{"compound": "CrAu₂", "space_group": "#139", "system": "under uniaxial strain of -1.2% in the [001] direction", "method": "PBEsol+DMFT", "largest lasting moment of a d shell in the paramagnet [μB]": 4.249, "largest instantaneous moment of a d shell [μB]": 4.347}
{"compound": "Pd₅Mn", "space_group": "#65", "method": "PET-OMat-S (machine-learned potential)", "lowest optical phonon at the zone centre (negative if imaginary) [cm⁻¹]": 114.7}
{"compound": "CsSrBi", "space_group": "P4/nmm", "method": "DFT (LDA)", "remark": "doubtful", "hole mass (harmonic mean over directions) [m_e]": 0.787}
{"compound": "Al₃NiPt", "space_group": "#156", "method": "hybrid DFT (HSE06)", "remark": "without LO-TO splitting", "highest zone-center phonon [cm⁻¹]": 383}
{"compound": "Zr₃Pt₂NiGe₃", "space_group": "#156", "system": "+0.5% (11-20) biaxial strain", "method": "PET-OMAD-S (machine-learned potential)", "energy relative to the unstrained cell [meV/atom]": 0.671, "mean in-plane stress, positive in tension [GPa]": 1.171}
{"compound": "Cs₂HgSnS₄", "space_group": "#5", "method": "MACE-MPA-0 (machine-learned potential)", "bulk modulus [GPa]": 18}
{"compound": "ZnSbP", "space_group": "R3m", "system": "on the lattice of HgSbP", "method": "DFT (PBEsol)", "elastic constant C44 [GPa]": 2.39}
{"compound": "Mg₂Pb₂S₃Se", "space_group": "#35", "method": "MACE-MPA-0 (machine-learned potential)", "formation energy [eV per atom]": -0.83}
{"compound": "SrCaPt4Sb4", "space_group": "P4mm", "system": "+4.5% biaxial strain in the (001) plane, other dimensions held", "method": "DFT (r2SCAN)", "mean distance to the nearest neighbour [Å]": 2.875, "shortest distance from Sb to its first shell of neighbours [Å]": 2.694, "longest distance from Sb to its first shell of neighbours [Å]": 2.785}
{"compound": "PtCu5Al4", "space_group": "P3m1", "system": "-3.6% biaxial strain in the (0001) plane", "method": "DFT (r2SCAN)", "volume [Å³ per atom]": 12.9}
{"compound": "magnesium sulphide", "space_group": "#186", "system": "initial symmetry P63mc", "method": "DFT (r2SCAN)", "calculated band gap [eV]": 4.14}
{"compound": "CaInSn", "space_group": "P63/mmc", "method": "HISS", "volume [Å³ per atom]": 26.8}
{"compound": "Co₃Pt", "space_group": "#139", "method": "mBEEF", "remark": "doubtful: it includes the strain energy of another functional's geometry", "formation energy [eV per atom]": -0.20}
{"compound": "ZrBr₂Cl", "space_group": "#38", "method": "r²SCAN+D3(BJ)", "volume [Å³ per atom]": 29.7}
{"compound": "alpha-oxygen", "system": "external pressure of 3 GPa", "method": "HSE06+D3", "magnetic moment [μB per atom]": 1.00}
{"compound": "W₂Ir₃Ru₃", "space_group": "#164", "method": "MS1", "density of states within about 0.4 eV of the Fermi level [states/eV per atom]": 0.510}